Computed values

## LaRuIrAsP in C2221
r2SCAN results
remark: doubtful: the cell and its end members may not have kept one structure
alloy formation enthalpy from the I-4m2 parent compounds LaRuIrAs2 and LaRuIrP2: -3.260 meV/atom